Simulation summary

four-layer Aurivillius strontium bismuth titanate (Cmc2_1)
functional: DFT-r2SCAN
computed band gap: 3.0 eV